Compound  System  Functional  Remark  Arrhenius activation energy for reaction from the adsorbed state (250 °C) [eV]  log10 of the rate constant from the adsorbed state in s⁻¹ at 250 °C  log10(k_−1/s⁻¹) for the reverse step at 250 °C  Arrhenius activation energy for product desorption into the gas phase at 250 °C [eV]  Common logarithm of k_des in s⁻¹ for the volatile product at 250 °C  log10 of the reaction probability at 250 °C
amorphous HfO2 film surface with an areal OH density of 6.7/nm²  reaction O-H* + LaCp3 → O-La(C5H5)2* + CpH (LaCp3 = tris(cyclopentadienyl)lanthanum) at a full inhibitor layer of butanethiol (bound by BuSH + OH* → C4H9S* + H2O; 3.3 per nm²), less one molecule per cell,, surface cell area 1.19 nm², p = 10 Pa  transition-state theory on rev-vdW-DF2//r²SCAN+rVV10  not checked against measurements; one patch of a glass that a learned potential made; with estimated vibrations  0.70  6.4  9.6  0.55  11.0  -0.6